interstitial H in amorphous In-W oxide (In:W = 14:1), charge -1, as a hydroxyl whose O is bonded to In at 2.19 Å, In at 2.19 Å, In at 2.44 Å, with the next O 2.05 Å from H; r²SCAN (remark: a learned potential made the glass; this method's wavenumbers just missed their lab check); harmonic vibrational frequency of the O-H stretch: 3485 cm⁻¹; d_O-H: 0.979 Å; H Bader charge: 0.60 e
indium gallium oxide (amorphous, 1 In per 2 Ga), H atom (of a hydroxyl; nearest O at 0.984 and 1.80 Å; its O has Ga at 1.88 Å (which has 4 O), Ga at 1.91 Å (5 O)) at interstitial H (charge +1; as a hydroxyl; nearest metals Ga at 2.6 Å, Ga at 2.6 Å, Ga at 2.7 Å, Ga at 3.1 Å and In at 3.3 Å); HSE06 on r2SCAN geometries (remark: such values missed their lab check, which had only other elements; a learned potential made the glass; includes a lasting rearrangement of the glass); quadrupolar coupling C_Q(²H): 0.233 MHz; quadrupolar asymmetry: 0.08
monoclinic ZrO2(-111) hydroxylated to 4.5 bridged OH groups/nm², C atom (bonded to 2 H and 2 C; one of 2 alike) of intact adsorbed BuNH2, adsorption density 0.75 nm⁻²; HSE06 ΔSCF on r2SCAN+rVV10 geometries (remark: its lab check passed, but had no case like this; a bond of the surface opens); C 1s binding energy (referenced to the vacuum level of the adsorbate-free surface, calibrated to one measured line): 289.72 eV
product complex of the gas-phase protolysis Cu(P(CH3)3)Cp + N2H4 → Cu(P(CH3)3)(NH2NH) + CpH, multiplicity: singlet; PW6B95-D3(BJ)//ωB97X-D3(BJ) (remark: not checked against measurements); enthalpy at 298 K with respect to the infinitely separated reactants: 82.0 kJ mol⁻¹